Simulation summary

crystal & space group & functional & remark & theoretical bandgap [eV] \\
\hline
hexagonal Ba$_2$NiIrBr & P-6m2 & r2SCAN+rVV10 & - & 0.0 \\
rhombohedral TlIn(BO$_3$)$_2$ & R-3 & DD-r2SCANH with spin-orbit coupling & - & 4.3 \\
InOOH-type scandium oxide hydroxide & - & GW (G0W0@r2SCAN) & - & 7.3 \\
Cu2HfTe3 & C2/m & HSE06 & - & 0.6 \\
trigonal Pb$_3$Sb$_2$Se$_5$Br$_2$ & P-3m1 & HSE06+D3 & - & 0.8 \\
trigonal Ca$_2$ThS$_3$ & P-3m1 & r2SCAN & - & 0.0 \\
monoclinic NaHfF$_5$ & C2/c & HSE06 & - & 9.1 \\
monoclinic Dy$_5$S$_6$ & C2/m & r2SCAN & 4f levels left out & 0.0 \\
monoclinic CaBiO$_2$Cl & P2$_1$/m & HSE06 & - & 4.6 \\
HfNF & Pmmn & HSE06 & - & 3.5 \\
orthorhombic Li$_4$MgWN$_4$ & Pmmn & HSE06 & - & 4.2 \\
monoclinic K$_5$Ti$_3$O$_6$F$_5$ & P2$_1$ & HSE06 & - & 3.2 \\
VBO4 & I-4 & an optimally tuned hybrid & - & 5.4 \\
CdZnOF2 & R3m & HSE06 & - & 1.3 \\
tetragonal Mg$_3$PbSe & P-4m2 & r2SCAN+rVV10 & - & 0.0 \\
monoclinic AgAlP$_2$S$_6$ & C2 & rev-vdW-DF2 & - & 1.6 \\